First-principles data

WN (P63mc) (+1.5% biaxial strain in the (0001) plane) was studied in DFT-LDA, where its DOS within ~0.2 eV of EF equals 0.672 states/eV per atom and its mean Fermi velocity ⟨vF⟩ equals 3.899 10⁵ m/s.